Computed values

rev-vdW-DF2//r²SCAN+rVV10 gives bis(cyclopentadienyl)cobalt adsorbed on a full inhibitor layer of bis(dimethylamino)dimethylsilane (bound by SiMe2(NMe2)2 + H* → SiC4H12N* + C2H7N; 2.1 per nm²), less one molecule per cell, on amorphous SiO2 with 4.1 OH per nm² (1.45 nm² cell) (remark: not checked against measurements; one patch of a glass that a learned potential made; the reference layer relaxed to a lower form; the slab has a lower form) a molecular adsorption energy (negative if bound) of -0.61 eV.